Simulation summary

baddeleyite (O₂Zr), oxygen self-interstitial (Oᵢ), charge -1, spin 1/2, about C1 symmetry, nucleus: Zr with 8 O at 2.07 to 2.36 Å, 2.21 Å from the atom with the most spin / r2SCAN on HSE06 geometries (remark: this charge is never the stable one) / quadrupole interaction constant eQV_zz/h for zirconium-91 15.7 MHz / net spin within the atom's Voronoi cell -0.013 electrons
HfZrO4 (Pc), interstitial O next to interstitial O, polar orthorhombic phase, Hf and Zr in alternate (001) planes, charge +1, spin 1/2, about C1 symmetry, nucleus: Zr with 7 O at 2.04 to 2.25 Å, 2.18 Å from the atom with the most spin / DD-PBE0 on HSE06 geometries (remark: this charge is never the stable one) / quadrupole interaction constant eQV_zz/h for zirconium-91 -30.6 MHz / net spin within the atom's Voronoi cell -0.003 electrons